DFT results

According to RPBE, the (001) surface of V3Cu4 (I4/mmm) has a DFT (RPBE) adsorption energy for O* of 0.93 eV, a CO adsorption energy (RPBE) of -0.80 eV and a relative adsorption energy Ead(O) − Ead(CO) at the RPBE level of 1.73 eV.

At the r²SCAN level, VSn3 (P42/mnm) shows a net magnetization of 0.00 μB/atom.

According to r²SCAN, Ta6WN7 (P-6) has a shear modulus of 255 GPa and an E-modulus of 622 GPa.

According to r²SCAN+U, trigonal Rb₂Ra₂Mn₃TeO₁₂ (P3̄m1) has a volume per atom of 15.3 Å^3/atom.